Calculated properties

## copper dialuminide (space group I4/mcm), vacancy-mediated In diffusion, substituting for Al, as a complex with a vacant Al site
RPBE on r²SCAN geometries results
remark: the same calculation in r2SCAN missed its lab check
diffusion activation energy at constant vacancy concentration: 0.45 eV

## otherwise H-terminated Si(001)-(2×1), reaction Si2H6(g) → SiH3* + SiH3* (dissociative adsorption; SiH3 goes to the P atom and SiH3 to the Si atom) at the two atoms of one dimer (bare Si and bare P), 2.36 nm² simulation cell
transition-state theory on HSE06-D3(BJ)//r²SCAN+rVV10 results
remark: r2SCAN+rVV10 missed its lab check on barriers
log rate (base 10, s⁻¹ per free site) with the gas at 1 Torr as the initial state, at 400 °C: 2.4
log rate (base 10, s⁻¹ per free site) with the gas at 1 Torr as the initial state, at 600 °C: 2.5
log rate (base 10, s⁻¹ per free site) with the gas at 1 Torr as the initial state, at 800 °C: 2.6
log rate (base 10, s⁻¹ per free site) with the gas at 1 Torr as the initial state, at 1000 °C: 2.7
base-10 logarithm of the rate constant (s⁻¹) at 400 °C, with the adsorbed state as the initial state: 8.4
base-10 logarithm of the rate constant (s⁻¹) at 600 °C, with the adsorbed state as the initial state: 9.4

## amorphous Si2N2O with 1.7 NH2, 3.4 OH and 3.4 NH per nm², Si2H6 adsorbed, 1.18 nm² cell
r²SCAN+rVV10 results
remark: not checked against measurements; one patch of a glass that a learned potential made; the slab has a lower form
E_ads of the molecule (negative = bound): -0.47 eV

## (0001) slab in vacuum with 2 cation layers cleaved from bulk wurtzite GaN (space group P6_3mc), bare, faces named by its polarization as cut
r²SCAN+rVV10 results
remark: not checked against measurements; the film left that phase as it relaxed, and what it became depends on the search
surface excess energy per unit area relative to the parent crystal, averaged over both sides: 1.577 J/m^2
excess energy over wurtzite bulk (P63mc): 864.3 meV per cation
vacuum level step across the film (positive-polarization side minus negative-polarization side): 0.00 eV

## neutral P atom interacting with a neutral Sr atom in vacuum, putative electronic ground state
scalar-relativistic r²SCAN results
E(next) − E(lowest) for the electron configurations found at R = 0.25 Å: 0.01 eV
E(next) − E(lowest) for the electron configurations found at R = 0.3 Å: 0.47 eV
E(next) − E(lowest) for the electron configurations found at R = 0.6 Å: 0.07 eV
E(next) − E(lowest) for the electron configurations found at R = 0.7 Å: 0.96 eV
E(next) − E(lowest) for the electron configurations found at R = 0.8 Å: 0.03 eV
E(next) − E(lowest) for the electron configurations found at R = 1.1 Å: 0.15 eV

## neutral Ge atom interacting with a neutral Zr atom in vacuum, putative electronic ground state
scalar-relativistic r²SCAN results
E(next) − E(lowest) for the electron configurations found at R = 1.1 Å: 0.72 eV
E(next) − E(lowest) for the electron configurations found at R = 1.2 Å: 0.18 eV
E(next) − E(lowest) for the electron configurations found at R = 1.3 Å: 0.22 eV
E(next) − E(lowest) for the electron configurations found at R = 1.4 Å: 0.20 eV
E(next) − E(lowest) for the electron configurations found at R = 1.5 Å: 0.13 eV
E(next) − E(lowest) for the electron configurations found at R = 1.6 Å: 0.06 eV

## vtms adsorbed on Cu(111), vtms: vinyltrimethylsilane, SiC5H12
detailed balance with unit sticking on r²SCAN+rVV10//rev-vdW-DF2 results
remark: the same calculation in rev-vdW-DF2 missed its lab check on binding energies
log10 k_des (s⁻¹) at 200 °C: 8.2
log10 k_des (s⁻¹) at 300 °C: 9.7
log10 k_des (s⁻¹) at 400 °C: 10.8

## gas-phase reaction MoBr4 + H2 → MoHBr3 + HBr
transition-state theory on CCSD(T)//ωB97M-V results
remark: not checked against measurements; oxidative addition wasn't searched
log10 of the effective first-order rate constant in s⁻¹ for 100 Pa of coreactant at 200 °C: -8.6
log10 of the effective first-order rate constant in s⁻¹ for 100 Pa of coreactant at 300 °C: -6.2
log10 of the effective first-order rate constant in s⁻¹ for 100 Pa of coreactant at 400 °C: -4.5

## reaction SiF* + H* → HF* + Si* on Ni/Si-terminated NiSi(111)
rev-vdW-DF2 results
remark: this method missed its lab check
activation energy relative to the separately adsorbed reactants: 2.16 eV

## reaction cyclo[C(CHCH2)CCHCHCH]* → cyclo[C(CH)CCHCHCH]* + CH2* on Si-terminated IrSi(011) (axes b < a < c)
rev-vdW-DF2 results
C–C distance at the transition state (breaking bond): 2.19 angstrom
transition-state imaginary-mode wavenumber with immobile slab atoms, sign dropped: 447 cm-1
net adsorbate charge at the transition state from Bader analysis: -1.53 e
zero-point energy correction to the forward activation energy: -0.09 eV

## wurtzite GaN doped with 16.7% In on the cation sites, (0001) film, biaxial strain ε = +3%, one quasi-random cation arrangement in a Ga₄₀In₈N₄₈ cell
r²SCAN+rVV10 results
remark: not checked against measurements
ε11^S (static, ⊥ c): 11.21
static dielectric constant along c at fixed strain: 11.70

## gaseous ZrCl2(NMe2)⁻, singlet, anion of: dichloro(dimethylamido)zirconium
ωB97X-D3(BJ) results
Hirshfeld charge on Zr: 0.02 e
Hirshfeld charge on each Cl atom: -0.35 e
dimethylamido ligand charge (Hirshfeld): -0.32 e

## a-Ga-Zn-O (cation ratio Ga:Zn = 2:1), O atom (bonded to 1 Ga and 3 Zn at 1.86 to 2.09 Å), quenched, defect-free, sample ID 1
r²SCAN with semicore states results
remark: such values missed their lab check; a learned potential made the glass
¹⁷O quadrupole coupling C_Q (eQV_zz/h): 2.33 MHz

## amorphous HfO₂ film surface with an areal OH density of 6.7/nm², reaction C4H10O3P* + H2O → BuPO3H2 + OH* at a full inhibitor layer of butylphosphonic acid (bound by BuPO3H2 + OH* → PC4H10O3* + H2O; 3.3 per nm²), 1.19 nm² periodic slab model
HSE06-D3(BJ)//r²SCAN+rVV10 results
remark: r2SCAN+rVV10 missed its lab check on layers' densities and losses; one patch of a glass that a learned potential made
reaction energy before product desorption, relative to the separated reactants: 0.04 eV
energy of the separated products relative to the separated reactants: 2.34 eV
energy required to desorb the gaseous product: 2.30 eV

## bare W(110) surface, reaction Zr(NMe2)4 → C8H23N4Zr* + H* (by C-H scission; Zr(NMe2)4 = tetrakis(dimethylamido)zirconium) at a full inhibitor layer of acetylacetone (enol) (bound by Hacac → C5H7O2* + ½ H2; 2.7 per nm²), 1.48 nm² supercell, gas pressure 10 Pa
transition-state theory on r²SCAN+rVV10 results
remark: not checked against measurements; a product has no bond to the surface, and might desorb; an unconfirmed saddle; assumes that the H is carried off; with estimated vibrations
log10 of the net rate per site in s⁻¹ at 150 °C, ignoring competing reactions: -20.6
log10 of the net rate per site in s⁻¹ at 250 °C, ignoring competing reactions: -18.0
log10 of the net rate per site in s⁻¹ at 350 °C, ignoring competing reactions: -16.2

## alpha-quartz silicon(IV) oxide, Ir in an interstitial position, μ_tot(q = 0) = 1 μB, μ_tot(q = -1) = 0 μB
DD-r²SCAN results
remark: such values missed their lab check
Franck–Condon relaxation energy in charge state 0 after a vertical transition from charge state -1: 1.35 eV
Huang–Rhys factor for lattice relaxation after the charge-state change -1 → 0, evaluated in charge state 0: 58
1D effective phonon energy ħΩ, charge 0, 0/-1 CCD: 18 meV
Franck–Condon relaxation energy in charge state -1 after a vertical transition from charge state 0: 1.32 eV
Huang–Rhys factor for lattice relaxation after the charge-state change 0 → -1, evaluated in charge state -1: 49
1D effective phonon energy ħΩ, charge -1, 0/-1 CCD: 21 meV

## Ru(CO)₃⁻ + NH₃⁺ ion-pair channel of gas-phase Ru(CO)₃(NH₃) under electron impact
r²SCAN-D4//ωB97X-D3(BJ) results
remark: not checked against measurements
thermochemical threshold Eth(0 K): 9.43 eV

## Ir(111), with a quarter layer of O in fcc hollows (2×2), O atom (bonded to Ru, and to Ir of the surface; one of 3 alike) of intact adsorbed RuO4, coverage 0.98 per nm²
PBEsol ΔSCF on r²SCAN+rVV10 geometries results
remark: its lab check passed, but had no case like this; a bond of the surface opens
binding energy Eb of the oxygen 1s level with respect to the Fermi energy after calibration to one experimental line: 529.97 eV

## Y-substituted HfO₂ in the monoclinic P21/c structure (6.25% of cation sites, filled layer by layer in adjacent planes normal to the polar phase's c axis) with charge-balancing vacancies on 1.56% of the O sublattice, Hf₃₀Y₂O₆₃ supercell, cell shape and volume relaxed to zero stress
r²SCAN+rVV10 results
mean static relative permittivity at constant strain: 17.0
lowest eigenvalue of the clamped static dielectric tensor: 14.3
intermediate principal static κ at fixed strain: 17.6
maximum principal static dielectric constant, strain-clamped: 19.2

## nickel disilicide (111) (space group Fm3̄m), outer planes as cut: Si/Ni/Si/Si at depths of 0.0/0.8/1.6/3.1 Å
rev-vdW-DF2 results
remark: not checked against measurements
work function: 4.76 eV
measured: NiSi2 (Fm-3m): work function 5.03 eV

## rhombohedral yttrium oxide fluoride, Mo atom occupying an Y lattice site
HSE results
free-to-bound emission linewidth at 300 K (electron capture in charge state +2): 0.83 eV

## the gas-phase dissociative electron attachment e⁻ + TiO(OH) → Ti(OH) + O⁻
ωB97M-V//ωB97X-D3(BJ) results
remark: not checked against measurements; unsure, as CCSD(T) disagrees; a ground state's spin is unsure
thermochemical threshold Eth(0 K): 5.35 eV

## hydroxylated α-Al₂O₃(0001) surface with 15.3 bridging OH groups per nm², band of the Al-O stretch of OH bonded to two Al and Hf (mixed with the motion of the slab's own bonds; bend of OH bonded to two Al; the lower in wavenumber of 2 such; one mode per cell) at the reacting site after the step O-H* + O-HfCl3* → (O)2HfCl2* + HCl (earlier: HfCl4 binds at O-H and loses Cl as HCl), slab model with a cell area of 1.4 nm²
r²SCAN+rVV10 results
remark: the product may have lower forms; less sure, as it couples to atoms that were held
share of the assigned vibration in the band: 27 %

## first transition state in the aqueous cleavage of the Si-N bond of Si(OSiH3)2(NH2)-NHSiH3 (a cluster model of silicon oxynitride) by acid hydrolysis with H3O⁺, 3 further explicit waters, etchant at 1 mol/L, associative path; at this point: Si-O forms
ωB97M-V/SMD//B3LYP-D4 results
Wiberg bond index (WBI) for the Si-N bond to the departing group: 0.80
IAO charge on the central Si atom: 1.84 e
intrinsic atomic orbital (IAO) charge of the departing nitrogen: -1.17 e
WBI(Si–O, forming): 0.20

## rhombohedral perovskite lanthanum aluminum oxide, pair made of a vacancy on the La sublattice and a N atom occupying an O lattice site, charge +2, C1 symmetry, local vibrational mode: the highest of 3 found about its light atoms
PBEsol at r²SCAN's lattice results
remark: its lab check passed, but had no case like this; the structure may be metastable in r2SCAN; further local modes may be missing
harmonic wavenumber ν̃: 1161 cm-1

## second intermediate in the aqueous cleavage of the Si-H bond of Si(GeH3)(SiH3)(OH)-H (a cluster model of SiGe) by F⁻, 3 further explicit waters, etchant at 1 mol/L, associative path; at this point: with the bond broken and a new group on the center
ωB97M-V/SMD//B3LYP-D4 results
IAO charge on the central Si atom: 1.18 e
intrinsic atomic orbital (IAO) charge of the departing hydrogen: -0.52 e
Wiberg bond index of the newly formed Si–F bond: 0.58

## SiH(NMe2)3 adsorbed on bare CoSi2(111), ending in a Si-Co-Si trilayer, coverage 0.91 × 10¹⁴ cm⁻², molecular state
rev-vdW-DF2 results
remark: not checked against measurements; at best metastable, as a reacted form is lower in r2SCAN+rVV10
adsorption energy, defined as E(adsorbate/surface) − E(surface) − E(free adsorbate): -1.15 eV

## amorphous Si3N4 with 4.3 NH2 and 4.3 NH per nm², reaction N-H* + Hf(NMe2)4 → N-Hf(NMe2)3* + HNMe2 (first ligand exchange), 1.16 nm² simulation cell
r²SCAN+rVV10 results
remark: not checked against measurements; its edge-sharing tetrahedra may be unusually reactive; one patch of a glass that a learned potential made
overall reaction energy, from separated reactants to separated products: -0.72 eV
E_rxn with the gaseous product still adsorbed, relative to the separated reactants: -1.42 eV
energy of desorption of the gaseous product: 0.70 eV

## reaction of adsorbed H₂ with adsorbed O to give adsorbed OH and adsorbed H on Mo(110) pre-covered with 10.7 O atoms per nm², periodic surface cell of 1.12 square nanometres
RPBE//rev-vdW-DF2 results
remark: not checked against measurements; the layer rearranges into a lower form than its reference; the layer has a lower arrangement that the search missed
ΔE_rxn (species adsorbed separately): -0.09 eV

## a-InGaZnO (In:Ga:Zn = 4:1:1), In atom (neighbours O at 2.06, 2.25, 2.26, 2.27 and 2.29 Å; H at 1.83 Å; nearest metal Zn at 3.12 Å; 1.83 Å from the defect) at interstitial H (charge -1; as H on metal; nearest metals In at 1.8 Å, In at 2.0 Å, In at 2.9 Å, In at 3.0 Å and Ga at 3.0 Å)
LAK ΔSCF on r²SCAN geometries results
remark: not checked against measurements; a learned potential made the glass; usually not the lowest form at this charge; without the cell's charged background, about 0.2 eV higher per unit of positive charge
XPS chemical shift ΔEb of the In 3d level relative to its mean in the defect-free film: -0.33 eV

## diamond cubic elemental silicon (space group Fd3̄m), Y in an interstitial position, charge +1, spin 1, about C3v symmetry, nucleus: Si with 4 Si at 2.34 to 2.36 Å, 4.55 Å from the atom with the most spin, mean of 6 alike
DD-PBE0 on HSE06 geometries results
remark: the ground state is unsure
local spin population from Voronoi analysis: 0.012 electrons

## 3-layer stack of InSe in AbbA BaaB AbbA stacking, stacking notation starts at the bottom, capitals mark anions
optB86b-vdW results
remark: not checked against measurements
interlayer distance between the facing atomic planes of layers 1 and 2 from the bottom: 3.072 angstrom
interlayer distance between the facing atomic planes of layers 2 and 3 from the bottom: 3.072 angstrom